Computed values

Q: What does r²SCAN give for an H atom (of a hydroxyl; nearest O at 0.979 and 2.11 Å; its O has Zn at 2.00 Å (which has 4 O), Zn at 2.15 Å (4 O), In at 2.18 Å (6 O)) at interstitial H (charge +1; as a hydroxyl; nearest metals Zn at 2.5 Å, Zn at 2.5 Å, In at 2.6 Å, Zn at 2.7 Å and Ga at 3.1 Å) in non-crystalline InGaZnO$_4$ (remark: such values missed their lab check, which had only other elements; a learned potential made the glass; includes a lasting rearrangement of the glass)?
A: The C_Q (e²qQ/h) of ²H is 0.257 MHz and the electric field gradient asymmetry parameter is 0.07.